Calculated properties

compound & system & theory & remark & Seebeck coefficient at 300 K (doping 1e+18 per cm³) [μV/K] & Seebeck coefficient at 300 K (doping 1e+19 per cm³) [μV/K] & Seebeck coefficient at 300 K (doping 1e+20 per cm³) [μV/K] & Seebeck coefficient at 300 K (doping 1e+21 per cm³) [μV/K] \\
\hline
cubic thorium pyrophosphate & holes & r²SCAN+SOC & The holes are so heavy that they may hop rather than move in bands, which the calculation assumes & 784 & 586 & 387 & 186 \\